Computed values

| Formula | Space group | Theory | Remark | Energy of mixing from MgCdZnS3 and MgCdZnSe3 in the Imm2 structure [meV/atom] |
|---|---|---|---|---|
| MgCdZnSe2S | C2, no. 5 | DFT-HSE06 | doubtful: it includes the strain energy of another functional's geometry | 7.502 |